r²SCAN+rVV10 predicts that amorphous In74Si26 oxide (remark: a learned potential made the glass) has a harmonic heat capacity (500 K) of 0.485 J/(g K) and a harmonic heat capacity (600 K) of 0.503 J/(g K).